amorphous germanium-silicon-sulfur (12 at.% Ge, 9 at.% Si and 79 at.% S); r2SCAN (remark: a learned potential made the glass); total dielectric constant (electronic + ionic) 4.972
a-Si0.73B0.27Ox; r2SCAN (remark: a learned potential made the glass); total dielectric constant (electronic + ionic) 3.624
a-Al$_{15.4}$Zr$_{10.4}$Hf$_{10.1}$O$_{64.1}$; r2SCAN (remark: a learned potential made the glass); total dielectric constant (electronic + ionic) 14.385
amorphous Ge12Se64Te24; r2SCAN (remark: a learned potential made the glass); total dielectric constant (electronic + ionic) 13.634